the gas-phase dissociative ionization e⁻ + AlMe2(NiPr2) → AlMe(NiPr2) + CH3⁺ + 2 e⁻ was studied in ωB97M-V//ωB97X-D3(BJ) (remark: not checked against measurements), where its thermochemical onset at 0 K equals 13.43 eV.
Within RPBE on r2SCAN geometries, Mn on Al's site at the coherent twin boundary on (111) in Al (space group Fm-3m) (remark: not checked against measurements; the reference site may not be converged) is found to have a ΔE_seg (site adjacent to the fault plane, nearest position, negative = segregation favored) of 0.022 eV and an E_seg at the most stable site near the fault, negative for binding of 0.020 eV.
W(NtBu)2(NMe2)2 adsorbed on amorphous Al2O3 with 7.2 OH per nm² (coverage 0.45 per nm², intact) was studied in r2SCAN+rVV10 (remark: one small patch, and a learned potential made the glass; the surface is metastable, as it has a lower form; at best metastable, as a reacted form is lower in r2SCAN+rVV10), where its Bader net charge on the adsorbed molecule or its fragments equals 0.00 e and its vacuum level shift upon adsorption equals -0.48 eV.
the gas-phase dissociative electron attachment e⁻ + ZrMeF3 → ZrF3 + CH3⁻ was studied in CCSD(T)//ωB97X-D3(BJ) (remark: not checked against measurements), where its thermochemical onset at 0 K equals 3.09 eV.